Calculated properties

## bilayer of WSSe (Se-W-S from the bottom) on WSe2 midway between AbA BcB and AbA CaC stacking, sites labeled bottom to top, uppercase for anions and lowercase for cations, strained to the same lattice parameter
optB86b-vdW results
remark: not checked against measurements; sensitive to the choice of valence shells
energy relative to AbA BcB stacking: 14.69 meV per unit cell
interlayer spacing between the facing atomic planes: 3.339 Å

## amorphous ZrO2 on amorphous Al2O3, O atom (bonded to 3 Al at 1.77 to 2.04 Å and 1 Zr at 2.76 Å; 2.4 Å from the defect's centre; 1.6 Å into the amorphous Al2O3 from the interface) at an O vacancy (charge +2; 0.3 Å into the amorphous Al2O3 from the interface) in a stack
PBEsol ΔSCF on HSE06 geometries results
remark: atoms' shifts narrowly missed their lab check; one small model of the interface; includes a wider rearrangement of the stack; atoms move off their sites; the defect has rebonded away from its first site
final-state (screening) part of the O 1s shift (relative to the same atom without the defect): -0.18 eV

## SiF adsorbed on Mo(110), A = 1.12 nm²
RPBE//rev-vdW-DF2 results
remark: lies above a mixture of thinner and denser layers in rev-vdW-DF2
mean formation energy per adsorbate (5.3 per nm², against HF(g), SiH4(g) and H2(g)): -2.15 eV

## a-InGaZnO₄, reaction Zn-O + H2O → Zn-OH + H-O of one molecule with one Zn-O bond, one representative bond, r = 1.98 Å, attacked atom Zn (neighbors O ×4), leaving atom O (neighbors Zn ×3, In ×1, angles to the bond 86°/109°/114°)
PBE0-D3(BJ) on r2SCAN+rVV10 geometries results
remark: the same calculation in r2SCAN+rVV10 missed its lab check on reaction energies; a learned potential made the glass; other bonds change too; the search is unsure in glasses with a metal; the molecule falls apart with no barrier; includes a lasting rearrangement of the glass
reaction energy (from the free gas and the empty glass, negative if favourable): 0.92 eV

## LaRh2Ge2 (I4/mmm), r2SCAN structure
HSE06 + Boltzmann transport with a constant relaxation time results
remark: the same calculation in r2SCAN missed its lab check on Hall coefficients for a constant mean free path; a component's sign depends on the scattering that is assumed; so anisotropic that a polycrystal's value can lie far from the mean
ordinary weak-field Hall coefficient at 295 K (negative if electron-like) (field along a): 5.41 ×10⁻¹⁰ m³/C
ordinary weak-field Hall coefficient at 295 K (negative if electron-like) (field along c): 5.13 ×10⁻¹⁰ m³/C
ordinary weak-field Hall coefficient at 295 K (negative if electron-like) (averaged over directions): 5.32 ×10⁻¹⁰ m³/C

## reaction Ru(C6H6)(chd)* + O* → Ru(chd)* + cyclo[CH(O)CHCHCHCHCH]* on Ru(10-15), chd: 1,3-cyclohexadiene
rev-vdW-DF2 results
remark: an earlier saddle may be higher
Ru-C distance in the transition state (breaking bond): 3.42 Å
C-O distance in the transition state (forming bond): 1.83 Å
magnitude of the transition state's imaginary frequency (rigid slab): 406 cm-1
net Bader charge on the adsorbate in the transition state: -0.95 e
zero-point correction to the forward barrier: 0.02 eV

## amorphous multicomponent oxide with In, Ga and Zn cations in a mole ratio of 4:2:3, O atom (bonded to 1 In, 2 Ga and 1 Zn; 2.81 Å from the defect) at an O vacancy holding two H (charge +2; as one H on metal and a hydroxyl; the missing O was bonded to 1 In, 1 Ga and 2 Zn; nearest metals Ga at 1.8 Å, Zn at 2.1 Å, In at 2.5 Å, Zn at 2.9 Å and Zn at 3.5 Å)
LAK on r2SCAN geometries results
remark: such values missed their lab check; a learned potential made the glass
quadrupole coupling C_Q of ¹⁷O: 3.91 MHz

## reaction Rh(CH2CHCCH2)(Cp)* → Rh(Cp)* + CH2CHCCH2* on Rh(111)
rev-vdW-DF2 results
Rh-C distance in the transition state (breaking bond): 2.56 Å
magnitude of the transition state's imaginary frequency (rigid slab): 78 cm-1
net Bader charge on the adsorbate in the transition state: -0.02 e
zero-point correction to the forward barrier: -0.02 eV

## the gas-phase reaction Hf(CH3O)(MeCp)2(CH3) + HOSiH2OSiH2OH → Hf(OSiH2OSiH2OH)(CH3O)(MeCp)2 + CH4, second reactant: a molecular model of a pair of neighbouring silanols; surface modeled: silica
PW6B95-D3(BJ)//ωB97X-D3(BJ) results
remark: not checked against measurements
reaction enthalpy at 298 K: -216.2 kJ/mol

## cleavage of the Si–Ge bond by HF in water for the SiH(GeH₃)₂-GeH₃ cluster model of SiGe, microsolvated by 3 extra waters, 1 mol/L etchant, associative route
r2SCAN-D4/SMD//B3LYP-D4 results
remark: this method missed its lab check; ωB97M-V's barriers for Ge and SiGe are far above those from measured etch rates
Gibbs energy barrier at 25 °C (largest rise from the reactants or any minimum reached first): 105.0 kJ/mol
log10 of the Eyring rate per bond in s⁻¹ (25 °C, 1 mol/L of etchant): -5.6

## SiCl4 adsorbed on hydroxylated bixbyite Y2O3(111), with 3.1 bridging OH per nm², coverage 0.52 per nm², intact
RPBE-D3//r2SCAN+rVV10 results
remark: not checked against measurements; at best metastable, as a reacted form is lower in r2SCAN+rVV10
adsorption energy (negative if bound): -1.63 eV

## the reactant complex of the gas-phase ligand exchange NbF5 + SiH2Cl2 → NbClF4 + SiH2ClF, singlet
ωB97X-D3(BJ) results
Nb-F distance (bond that the reaction breaks): 1.88 Å
Nb-F Mayer bond order (bond that the reaction breaks): 0.85
Si-Cl distance (bond that the reaction breaks): 2.09 Å
Si-Cl Mayer bond order (bond that the reaction breaks): 0.96
Nb-Cl distance (bond that the reaction forms): 2.79 Å
Nb-Cl Mayer bond order (bond that the reaction forms): 0.35